{"formula": "Sc₅ZrIn₄", "sg": "No. 123", "xc": "HSE12s", "density of states within about 0.2 eV of the Fermi level [states/eV per atom]": 0.662}
{"formula": "Mg₃VRh₄", "sg": "No. 123", "case": "(1 1 0) face, 4.3 Å thick film", "xc": "HSE06", "density of states within about 0.2 eV of the Fermi level [states/eV per atom]": 0.322, "spin polarisation near the Fermi level [%]": 51.75, "largest spin moment on one atom [μB]": 1.522}
{"formula": "Ta₃W₅", "sg": "No. 123", "case": "(1 1 0) face, 6.8 Å thick film", "xc": "r²SCAN", "density of states within about 0.2 eV of the Fermi level [states/eV per atom]": 0.884}
{"formula": "YCo₂Ge₂", "sg": "No. 129", "case": "(1 0 0) face, 4.0 Å thick film", "xc": "r²SCAN", "remark": "doubtful", "density of states within about 0.2 eV of the Fermi level [states/eV per atom]": 0.868}
{"formula": "Mg₂PdAl", "sg": "No. 194", "case": "(0001) face, 4.3 Å thick film", "xc": "PBEsol", "density of states within about 0.2 eV of the Fermi level [states/eV per atom]": 0.330}
{"formula": "Ir₂NiCu₂Al₅", "sg": "No. 38", "case": "(0 1 0) face, 4.2 Å thick film", "xc": "r²SCAN+rVV10", "density of states within about 0.2 eV of the Fermi level [states/eV per atom]": 0.465}
{"formula": "ZrNiGe", "sg": "No. 62", "case": "(0 0 1) face, 3.6 Å thick film", "xc": "PBEsol", "density of states within about 0.2 eV of the Fermi level [states/eV per atom]": 0.998}
{"formula": "dipalladium silicide", "sg": "No. 225", "case": "(1 1 1) face, 13.1 Å thick film", "xc": "vdW-DF3-opt2", "density of states within about 0.2 eV of the Fermi level [states/eV per atom]": 0.430}
{"formula": "Fe₄Ge", "sg": "No. 87", "xc": "PBEsol", "density of states within about 0.2 eV of the Fermi level [states/eV per atom]": 0.741, "spin polarisation near the Fermi level [%]": 14.87, "shear modulus (Hill average) [GPa]": 79.92, "Young's modulus (Hill average) [GPa]": 211.7, "elastic constant C11 [GPa]": 301.6, "elastic constant C12 [GPa]": 128.9}
{"formula": "V₄NiGa", "sg": "No. 65", "case": "(1 0 0) face, 5.9 Å thick film", "xc": "LDA", "density of states within about 0.2 eV of the Fermi level [states/eV per atom]": 1.143}
{"formula": "YZrAs", "sg": "No. 129", "case": "(1 0 0) face, 10.2 Å thick film", "xc": "PBEsol", "density of states within about 0.2 eV of the Fermi level [states/eV per atom]": 1.094}
{"formula": "Ti₂FeIn", "sg": "No. 123", "xc": "MS-B86bl", "density of states within about 0.2 eV of the Fermi level [states/eV per atom]": 0.912, "mean Fermi velocity [10⁵ m/s]": 2.140}
{"formula": "Ca6Mg2N", "sg": "Fm-3m", "case": "(111) surface, 11.8 Å film", "xc": "HSEsol", "density of states within about 0.2 eV of the Fermi level [states/eV per atom]": 0.747}
{"formula": "TiTa₆Nb₂", "sg": "No. 164", "case": "(10-10) face, 8.0 Å thick film", "xc": "rev-vdW-DF2", "density of states within about 0.2 eV of the Fermi level [states/eV per atom]": 1.420}
{"formula": "Mg₂ScZn", "sg": "No. 139", "xc": "r²SCAN", "density of states within about 0.2 eV of the Fermi level [states/eV per atom]": 0.418}
{"formula": "V₂IrTe₆", "sg": "No. 12", "case": "(0 1 0) face, 7.9 Å thick film", "xc": "r²SCAN", "density of states within about 0.2 eV of the Fermi level [states/eV per atom]": 0.482, "spin polarisation near the Fermi level [%]": 55.10, "largest spin moment on one atom [μB]": 2.102}
{"formula": "VIrAl2", "sg": "Fm-3m", "case": "(110) surface, 8.5 Å film", "xc": "LDA", "density of states within about 0.2 eV of the Fermi level [states/eV per atom]": 0.821, "spin polarisation near the Fermi level [%]": 50.98, "largest spin moment on one atom [μB]": 1.913}
{"formula": "LaYGa₂", "sg": "No. 123", "xc": "optB88-vdW", "density of states within about 0.2 eV of the Fermi level [states/eV per atom]": 0.529, "mean Fermi velocity [10⁵ m/s]": 4.045}
{"formula": "Hf₃CSb", "sg": "No. 63", "case": "(1 0 0) face, 5.2 Å thick film", "xc": "r²SCAN", "density of states within about 0.2 eV of the Fermi level [states/eV per atom]": 0.851}
{"formula": "Ag₆Al", "sg": "No. 148", "case": "(0001) face, 9.3 Å thick film", "xc": "MVS", "density of states within about 0.2 eV of the Fermi level [states/eV per atom]": 0.298}
{"formula": "TaMoB", "sg": "No. 63", "case": "(0 0 1) face, 7.9 Å thick film", "xc": "PBEsol", "density of states within about 0.2 eV of the Fermi level [states/eV per atom]": 0.704}
{"formula": "TiNi₂Ga", "sg": "No. 123", "case": "(1 1 0) face, 6.4 Å thick film", "xc": "HSE12+SOC", "remark": "doubtful", "density of states within about 0.2 eV of the Fermi level [states/eV per atom]": 0.504}
{"formula": "PdGa₃Sn", "sg": "No. 11", "case": "(0 1 0) face, 7.8 Å thick film", "xc": "MS1", "density of states within about 0.2 eV of the Fermi level [states/eV per atom]": 0.281}
{"formula": "Au₅Sn₄", "sg": "No. 87", "case": "(1 0 1) face, 11.3 Å thick film", "xc": "PBEsol", "remark": "doubtful", "density of states within about 0.2 eV of the Fermi level [states/eV per atom]": 0.353}
{"formula": "Pt₃In", "sg": "No. 194", "xc": "r²SCAN", "density of states within about 0.2 eV of the Fermi level [states/eV per atom]": 0.820}
{"formula": "RuRh₂NiAl₄", "sg": "No. 99", "case": "(1 1 0) face, 4.2 Å thick film", "xc": "r²SCAN+rVV10", "density of states within about 0.2 eV of the Fermi level [states/eV per atom]": 0.623}
{"formula": "Np₂Ni₂In", "sg": "No. 127", "xc": "PBEsol", "remark": "not the ground state", "density of states within about 0.2 eV of the Fermi level [states/eV per atom]": 3.123, "spin polarisation near the Fermi level [%]": 77.35, "largest spin moment on one atom [μB]": 3.145}
{"formula": "BaLa₃", "sg": "No. 166", "case": "(11-20) face, 11.2 Å thick film", "xc": "MS-B86bl", "density of states within about 0.2 eV of the Fermi level [states/eV per atom]": 1.734}
{"formula": "LaRuIn", "sg": "No. 189", "case": "(10-10) face, 12.9 Å thick film", "xc": "HSE06", "density of states within about 0.2 eV of the Fermi level [states/eV per atom]": 0.427}
{"formula": "Ti₂Ni₃Si₄", "sg": "No. 164", "case": "(11-20) face, 7.6 Å thick film", "xc": "HSE12s", "density of states within about 0.2 eV of the Fermi level [states/eV per atom]": 0.369}
{"formula": "NbCoTe₂", "sg": "No. 64", "case": "atomically thin sheet, 1 monolayer", "xc": "HSE06+D3(BJ)", "density of states within about 0.2 eV of the Fermi level [states/eV per atom]": 0.331}
{"formula": "Mg₃IrCu", "sg": "No. 63", "xc": "r²SCAN", "density of states within about 0.2 eV of the Fermi level [states/eV per atom]": 0.386}